{"compound": "SrTiO3 (perovskite, 8 f.u. cell, 6 Nd in place of Sr, 6 Al in place of Ti)", "system": "one special quasirandom structure, stress-free", "method": "HSE06 on r²SCAN+rVV10 geometries", "remark": "not checked against measurements; the frozen 4f shell biases this method", "total energy relative to the perovskite end members (0.25 SrTiO3 + 0.75 NdAlO3) [meV per formula unit]": 74.3}